DFT results

When RbY2CuS4 [Cmcm, orthorhombic] is calculated with r2SCAN+rVV10, the electrons' least distance to the next band, among the states near their edge is 0.00 eV, the electron mass in the lightest direction is 0.33 mₑ, the electron mass in the heaviest direction is 2.29 mₑ, the distance from the electrons' edge to the other spin's is 0.00 eV, the electrons' distance to the next band at their edge is 0.19 eV and the holes' least distance to the next band, among the states near their edge is 0.06 eV.
When perovskite GdMnO3 is calculated with r2SCAN+U+rVV10, the electrons' least distance to the next band, among the states near their edge is 0.72 eV, the electron mass in the lightest direction is 0.60 mₑ, the electron mass in the heaviest direction is 6.00 mₑ, the distance from the electrons' edge to the other spin's is 1.91 eV, the electrons' distance to the next band at their edge is 1.36 eV and the holes' least distance to the next band, among the states near their edge is 0.57 eV.
When Mg2ZnS3 [Cmc21, orthorhombic] is calculated with r2SCAN+rVV10, the electrons' least distance to the next band, among the states near their edge is 0.97 eV, the electron mass in the lightest direction is 0.25 mₑ, the electron mass in the heaviest direction is 0.27 mₑ, the distance from the electrons' edge to the other spin's is 0.00 eV, the electrons' distance to the next band at their edge is 1.06 eV and the holes' least distance to the next band, among the states near their edge is 0.00 eV.
When SrCeN2 [R-3m] is calculated with r2SCAN+rVV10, the electrons' least distance to the next band, among the states near their edge is 0.23 eV, the electron mass in the lightest direction is 3.84 mₑ, the electron mass in the heaviest direction is 9.13 mₑ, the distance from the electrons' edge to the other spin's is 0.00 eV, the electrons' distance to the next band at their edge is 0.43 eV and the holes' least distance to the next band, among the states near their edge is 0.01 eV.
When TlGaF6 [R-3, rhombohedral] is calculated with r2SCAN+rVV10 (remark: or more), the electrons' least distance to the next band, among the states near their edge is 5.00 eV and the electrons' distance to the next band at their edge is 5.00 eV.
We ran r2SCAN+U+rVV10 on BiGaO3 [Pnma, orthorhombic] and found that its electrons' least distance to the next band, among the states near their edge is 0.03 eV, its electron mass in the lightest direction is 0.62 mₑ, its electron mass in the heaviest direction is 1.01 mₑ, its distance from the electrons' edge to the other spin's is 0.00 eV, its electrons' distance to the next band at their edge is 0.43 eV and its holes' least distance to the next band, among the states near their edge is 0.00 eV.
When SrZnSe2 [I-42d] is calculated with r2SCAN+rVV10, the electrons' least distance to the next band, among the states near their edge is 0.68 eV, the electron mass in the lightest direction is 0.20 mₑ, the electron mass in the heaviest direction is 0.21 mₑ, the distance from the electrons' edge to the other spin's is 0.00 eV, the electrons' distance to the next band at their edge is 0.81 eV and the holes' least distance to the next band, among the states near their edge is 1.10 eV.
When double perovskite Sr2NiUO6 is calculated with r2SCAN+U+rVV10, the electrons' least distance to the next band, among the states near their edge is 0.04 eV, the distance from the electrons' edge to the other spin's is 0.00 eV, the electrons' distance to the next band at their edge is 0.05 eV, the holes' least distance to the next band, among the states near their edge is 0.06 eV, the hole mass in the lightest direction is 0.96 mₑ and the hole mass in the heaviest direction is 4.15 mₑ.
We ran r2SCAN+rVV10 on Tl2TeS4 [C2/m, monoclinic] and found that its electrons' least distance to the next band, among the states near their edge is 0.33 eV, its electron mass in the lightest direction is 0.27 mₑ, its electron mass in the heaviest direction is 0.96 mₑ, its distance from the electrons' edge to the other spin's is 0.00 eV, its electrons' distance to the next band at their edge is 0.58 eV and its holes' least distance to the next band, among the states near their edge is 0.70 eV.
When ZnAlAsS [Pmn21, orthorhombic] is calculated with r2SCAN+rVV10, the electrons' least distance to the next band, among the states near their edge is 0.00 eV, the electron mass in the lightest direction is 0.27 mₑ, the electron mass in the heaviest direction is 0.50 mₑ, the distance from the electrons' edge to the other spin's is 0.00 eV, the electrons' distance to the next band at their edge is 0.02 eV and the holes' least distance to the next band, among the states near their edge is 0.34 eV.
We ran r2SCAN+rVV10 on ordered Mg0.5Hg0.5Se [P-4m2, tetragonal] and found that its electrons' least distance to the next band, among the states near their edge is 2.62 eV, its electron mass in the lightest direction is 0.12 mₑ, its electron mass in the heaviest direction is 0.15 mₑ, its distance from the electrons' edge to the other spin's is 0.00 eV, its electrons' distance to the next band at their edge is 2.70 eV and its holes' least distance to the next band, among the states near their edge is 0.00 eV.
We ran a calculation of effective masses (r2SCAN on HSE06's structure, without spin-orbit coupling) on Be4TeO7 [F-43m, cubic] (remark: or more) and found that its electrons' least distance to the next band, among the states near their edge is 5.00 eV and its electrons' distance to the next band at their edge is 5.00 eV.
When TbFeO3 [Pnma, orthorhombic] is calculated with r2SCAN+U+rVV10, the electrons' least distance to the next band, among the states near their edge is 0.01 eV, the electron mass in the lightest direction is 2.00 mₑ, the electron mass in the heaviest direction is 6.43 mₑ, the distance from the electrons' edge to the other spin's is 0.00 eV, the electrons' distance to the next band at their edge is 0.13 eV and the holes' least distance to the next band, among the states near their edge is 0.00 eV.
We ran r2SCAN+U+rVV10 on orthorhombic TmCrO3 and found that its electrons' least distance to the next band, among the states near their edge is 0.00 eV, its electron mass in the lightest direction is 1.26 mₑ, its electron mass in the heaviest direction is 1.63 mₑ, its distance from the electrons' edge to the other spin's is 0.00 eV, its electrons' distance to the next band at their edge is 0.04 eV and its holes' least distance to the next band, among the states near their edge is 0.00 eV.
We ran r2SCAN+U+rVV10 on perovskite InCrO3 and found that its electrons' least distance to the next band, among the states near their edge is 1.00 eV, its electron mass in the lightest direction is 0.32 mₑ, its electron mass in the heaviest direction is 0.40 mₑ, its distance from the electrons' edge to the other spin's is 0.00 eV, its electrons' distance to the next band at their edge is 1.09 eV and its holes' least distance to the next band, among the states near their edge is 0.03 eV.
We ran r2SCAN+rVV10 on FeSn2(CN)6 [P-3] and found that its electrons' least distance to the next band, among the states near their edge is 0.07 eV, its electron mass in the lightest direction is 1.81 mₑ, its electron mass in the heaviest direction is 3.76 mₑ, its distance from the electrons' edge to the other spin's is 0.00 eV, its electrons' distance to the next band at their edge is 0.18 eV and its holes' least distance to the next band, among the states near their edge is 0.01 eV.